We ran HSE06 (partly with r2SCAN force constants) + T-matrix and Boltzmann transport on As_Se in zinc blende ZnSe (q = -1, n_def = 1 × 10²⁰ cm⁻³, no scattering by free carriers) (remark: the same calculation in r2SCAN missed its lab check on dopants that give free carriers; the defect's scattering is probably a little low; the change in the bonds probably reaches beyond the atoms calculated) and found that its phononic thermal conductivity k_ph at 200 K is 25.9 W/(m·K), its phononic thermal conductivity k_ph at 400 K is 12.0 W/(m·K) and its phononic thermal conductivity k_ph at 600 K is 7.36 W/(m·K). When Zn_i in 4H-SiC (4H, charge q = 0, n_def = 1 × 10²⁰ cm⁻³, isotropic average) is calculated with r2SCAN + T-matrix and Boltzmann transport (remark: this method missed its lab check), the phononic thermal conductivity k_ph at 200 K is 238 W/(m·K), the phononic thermal conductivity k_ph at 400 K is 118 W/(m·K) and the phononic thermal conductivity k_ph at 600 K is 84.4 W/(m·K). When a vacancy on O's site in monoclinic ZrO2 (P21/c) (threefold O site, charge +2, no free-carrier scattering, 1e20 defects/cm³, averaged over directions) is calculated with HSE06 (partly with r2SCAN force constants) + T-matrix and Boltzmann transport (remark: the same calculation in r2SCAN missed its lab check on dopants that give free carriers; the defect's scattering is probably a little low; the host's anharmonic force constants fit less well than usual; a lower structure may have been missed; this charge state may not be the stable one), the phononic thermal conductivity k_ph at 200 K is 12.9 W/(m·K). We ran r2SCAN + T-matrix and Boltzmann transport on interstitial Cr in zinc-blende GaAs (F-43m) (charge +1, 5 unpaired electrons, no free-carrier scattering, 1e20 defects/cm³) (remark: this method missed its lab check on dopants that give free carriers; the defect's scattering is probably a little low; leaves out scattering by the defect's spin or reorientation) and found that its phononic thermal conductivity k_ph at 200 K is 34.8 W/(m·K), its phononic thermal conductivity k_ph at 400 K is 19.7 W/(m·K) and its phononic thermal conductivity k_ph at 600 K is 13.8 W/(m·K). When N_i in zinc blende Ge0.5Si0.5 (ordered host, 1×10²⁰ defects per cm³ in charge state +1, excluding free-carrier scattering) is calculated with PBEsol (partly with r2SCAN force constants) + T-matrix and Boltzmann transport (remark: the same calculation in r2SCAN missed its lab check on dopants that give free carriers; rough, as its electronic state depends on the k-points; the real, disordered material conducts heat much less well; rough, as an atom is too loosely held to be harmonic; the force constants are rough), the phononic thermal conductivity k_ph at 200 K is 46.9 W/(m·K), the phononic thermal conductivity k_ph at 400 K is 29.3 W/(m·K) and the phononic thermal conductivity k_ph at 600 K is 22.4 W/(m·K). We ran HSE06 (partly with r2SCAN force constants) + T-matrix and Boltzmann transport on Cr_Ga in beta-Ga2O3 (Ga octahedral site, q=+1, 2 unpaired spins, no phonon scattering by free carriers, 1E20 cm-3, average over directions) (remark: the same calculation in r2SCAN missed its lab check on dopants that give free carriers; the defect's scattering is probably a little low; leaves out scattering by the defect's spin or reorientation; the change in the bonds probably reaches beyond the atoms calculated) and found that its phononic thermal conductivity k_ph at 200 K is 21.9 W/(m·K), its phononic thermal conductivity k_ph at 400 K is 10.5 W/(m·K) and its phononic thermal conductivity k_ph at 600 K is 7.05 W/(m·K). When La_Be in wurtzite BeO (P63mc) (q = +1, defect density 1×10²⁰ cm⁻³, without phonon-carrier scattering, orientational average) is calculated with HSE06 (partly with r2SCAN force constants) + T-matrix and Boltzmann transport (remark: the same calculation in r2SCAN missed its lab check on dopants that give free carriers; the defect's scattering is probably a little low), the phononic thermal conductivity k_ph at 200 K is 130 W/(m·K), the phononic thermal conductivity k_ph at 400 K is 105 W/(m·K) and the phononic thermal conductivity k_ph at 600 K is 82.6 W/(m·K). We ran r2SCAN + T-matrix and Boltzmann transport on As_In in zinc blende InP (F-43m) (1 × 10²⁰ cm⁻³ defects in the +1 charge state, 1 unpaired electron each, excluding scattering by free carriers) (remark: this method missed its lab check on dopants that give free carriers; the defect's scattering is probably a little low; leaves out scattering by the defect's spin or reorientation) and found that its phononic thermal conductivity k_ph at 200 K is 25.7 W/(m·K), its phononic thermal conductivity k_ph at 400 K is 15.5 W/(m·K) and its phononic thermal conductivity k_ph at 600 K is 11.2 W/(m·K).